Calculated properties

Calculations on In₂PI (space group P6̄m2) (P = 1 GPa) with rev-vdW-DF2 yield a m_h* (harmonic average over directions) of 0.743 m₀.
With DFT (PBE), we obtain for As (space group Pm-3m) a mean Fermi speed of 16.16 10⁵ m/s.